Compound & Space group & Case & Theory & Remark & Result \\
\hline
sulphur dioxide & Aea2, orthorhombic & +2% uniaxial strain along [010], other dimensions held & rev-vdW-DF2 & - & harmonic average of the effective mass of holes over crystal directions 2.042 mₑ; total energy per atom referenced to zero strain -0.064 meV per atom; axial stress under uniaxial loading (tensile positive) 0.358 GPa \\
ordered Ga0.2Sc0.8N & R-3m, rhombohedral & - & r2SCAN & - & harmonic average of the effective mass of holes over crystal directions 0.642 mₑ \\
ordered Hg0.25Cd0.75S & R3m, rhombohedral & on the lattice of HgZn3S4 & PBEsol & - & harmonic average of the effective mass of holes over crystal directions 0.237 mₑ \\
CsBrF2 & R-3m, rhombohedral & - & MGGAC & doubtful & harmonic average of the effective mass of holes over crystal directions 4.002 mₑ \\
Rb2GeClBr5 & I4mm, tetragonal & +2.4% biaxial strain in the (001) plane & HSE06 & doubtful & harmonic average of the effective mass of holes over crystal directions 1.377 mₑ \\
C6H14N8NiO2 & P21/c, monoclinic & at 2 GPa & mTASK & doubtful & harmonic average of the effective mass of holes over crystal directions 6.609 mₑ \\
montroydite (HgO) & Pnma & - & r²SCAN+rVV10 & doubtful & harmonic average of the effective mass of holes over crystal directions 1.218 mₑ \\
PbBiSbB2O7 & R3, rhombohedral & on the lattice of BaBiSbB2O7 & SCAN & - & harmonic average of the effective mass of holes over crystal directions 0.692 mₑ \\
calcium magnesium oxide & Pmmn, orthorhombic & - & r2SCAN & - & harmonic average of the effective mass of holes over crystal directions 0.944 mₑ \\
NaSrSb & P63/mmc & - & r2SCAN & - & harmonic average of the effective mass of holes over crystal directions 0.146 mₑ \\
cubic calcium metasilicate perovskite & - & -1.5% uniaxial strain along [001] & PBEsol+D3 & - & harmonic average of the effective mass of holes over crystal directions 0.863 mₑ; total energy per atom referenced to zero strain 2.090 meV per atom; axial stress under uniaxial loading (tensile positive) -5.027 GPa \\
Ag4Zn2TiGeTe8 & C2, monoclinic & - & r2SCAN & doubtful & harmonic average of the effective mass of holes over crystal directions 0.557 mₑ \\
ordered In0.5Al0.5N & Pmc21, orthorhombic & - & r2SCAN & - & harmonic average of the effective mass of holes over crystal directions 0.595 mₑ; shear modulus (VRH average) 86.05 GPa; Young's modulus E in the Hill approximation 221.5 GPa; ν (Hill average) 0.287; H_V (empirical estimate) 12.99 GPa \\
Ga2Te5 & I4/m & +3% uniaxial strain along [100] & HSE06 & doubtful & harmonic average of the effective mass of holes over crystal directions 0.422 mₑ \\
MgAg2GeSe4 & Ama2, orthorhombic & - & r2SCAN & - & harmonic average of the effective mass of holes over crystal directions 0.294 mₑ; median photon energy hν for optical transitions 4.540 eV; E − E(I-4 ordering) 11.75 meV per atom \\
BaP2O4H4 & Ccce, orthorhombic & -0.5% uniaxial strain along [001] & MS-B86bl & - & harmonic average of the effective mass of holes over crystal directions 1.551 mₑ \\